First-principles data

PET-OMAD-S (machine-learned potential) gives Ag4Au2InSn (P3m1, trigonal) (periodic 1/1 multilayer) an E_form of 0.0 eV per atom.

MACE-MPA-0 (machine-learned potential) gives Hg2SnGeAs4 (I-4, tetragonal) an average volume per atom of 28 Å3/atom.

DFT-PBEsol gives Fe2TiSi (Fm-3m, cubic) an average volume per atom of 11 Å3/atom.

DFT-PBEsol gives ZrCuSiAs-type LaZnAsO (P4/nmm, tetragonal) a median energy of optical excitations of 3.802 eV.

DFT-PBEsol gives LaBrClI (Pm, monoclinic) (periodic 1/1 multilayer) a S-wave velocity of the polycrystalline material of 1.768 km/s and a θ_D from elastic constants of 187.1 K.

DFT (r2SCAN) gives RhPtAg (P2/c) (2 + 2 superlattice) a bulk elastic modulus of 199 GPa.

GFN1-xTB (tight binding) predicts that ordered Zr2Se0.5S0.5 (C2/m, monoclinic) has a D(E) averaged from about 0.4 eV below to about 0.4 eV above E_F of 4.199 states/eV per atom.

PET-OMat-S (machine-learned potential) predicts that SrNiSnGe2 (I4mm) has an elastic constant C44 of 29.23 GPa, a polycrystalline Poisson's ratio ν (Hill average) of 0.309, a longitudinal sound velocity v_l (polycrystalline) of 4.063 km/s, a S-wave velocity of the polycrystalline material of 2.137 km/s and a θ_D from elastic constants of 256.2 K.

hybrid DFT (HSE06) gives RbKCu2C4 (P-4m2, tetragonal) (periodic 1/1 multilayer) a median energy of optical excitations of 7.109 eV.

DFT-PBEsol predicts that Zr8Co2IrPt (P4212, tetragonal) (periodic 2/2 multilayer) has an average volume per atom of 19 Å3/atom.

hybrid DFT (HSE06) gives Ag2AlGaO4 (P-3m1, trigonal) (periodic 1/1 multilayer) a calculated density of 6.760 g/cm3, a mean distance to the closest neighbouring atom of 1.996 angstrom, a unit-cell edge length a of 2.945 angstrom, a length of lattice vector c of 12.31 angstrom, an average distance d_avg from Al to the 6 nearest atoms of 1.942 angstrom and an average distance d_avg from Ga to the 6 nearest atoms of 1.982 angstrom.

HSE06+D3 predicts that a sheet of Po2Bi2S has an ionisation energy of 5.2 eV.

DFT (r2SCAN) gives GeAs (I4mm) an average volume per atom of 20 Å3/atom.

DFT-PBEsol gives KNaTe (P4/nmm, tetragonal) a bulk elastic modulus of 18 GPa.

MACE-MPA-0+D3(BJ) (machine-learned potential) predicts that RbKH2S2O6 (P-1, triclinic) (periodic 2/2 multilayer) has an average volume per atom of 15 Å3/atom.

MGGAC gives HfFeZn2Ag2 (P-4m2, tetragonal) (periodic 2/2 multilayer) a D(E) averaged from about 0.4 eV below to about 0.4 eV above E_F of 0.533 states/eV per atom, a spin polarization P close to the Fermi level of -53.13 % and a highest spin magnetic moment among all atomic sites of 2.847 μ_B.